DFT results

formula & system & method & remark & result \\
\hline
SiO$_2$ on the Si$_3$N$_4$ substrate & interstitial Si (charge +2; 6.8 Å into the amorphous Si3N4 from the interface; nearest its centre are Si at 0.0 Å, N at 1.7 Å and N at 1.7 Å) in a stack & PBEsol on HSE06 geometries & atoms' shifts narrowly missed their lab check; one small model of the interface; includes a wider rearrangement of the stack; a bond of the stack has broken & initial-state N 1s binding-energy shift caused by the defect (one atom 2.8 Å from the defect's centre) 0.96 eV; initial-state Si 2p binding-energy shift caused by the defect (one atom 2.9 Å from the defect's centre) 0.31 eV; initial-state Si 2p binding-energy shift caused by the defect (one atom 3.0 Å from the defect's centre, the lower in value of 2 sorts there) -0.06 eV; initial-state Si 2p binding-energy shift caused by the defect (one atom 3.0 Å from the defect's centre, the higher in value of 2 sorts there) 0.85 eV; initial-state Si 2p binding-energy shift caused by the defect (one atom 3.1 Å from the defect's centre, the lower in value of 2 sorts there) 0.16 eV; initial-state Si 2p binding-energy shift caused by the defect (one atom 3.1 Å from the defect's centre, the higher in value of 2 sorts there) 0.85 eV \\
nitrided SiO$_2$ on the (11$\bar{2}$0) face of 4H-SiC & interstitial H (charge +1; 1.9 Å into the 4H-SiC from the interface; nearest its centre are H at 0.0 Å, N at 1.0 Å and Si at 2.0 Å) in a stack & PBEsol on HSE06 geometries & atoms' shifts narrowly missed their lab check; one small model of the interface & initial-state N 1s binding-energy shift caused by the defect (one atom 1.0 Å from the defect's centre) 2.13 eV; initial-state Si 2p binding-energy shift caused by the defect (one atom 2.0 Å from the defect's centre, the 3rd highest in value of 3 sorts there) 0.95 eV; initial-state Si 2p binding-energy shift caused by the defect (one atom 2.0 Å from the defect's centre, the 2nd highest in value of 3 sorts there) 1.03 eV; initial-state Si 2p binding-energy shift caused by the defect (one atom 2.0 Å from the defect's centre, the highest in value of 3 sorts there) 1.09 eV; initial-state C 1s binding-energy shift caused by the defect (one atom 2.0 Å from the defect's centre) 0.71 eV; initial-state C 1s binding-energy shift caused by the defect (mean over 2 atoms 2.1 Å from the defect's centre) 0.73 eV \\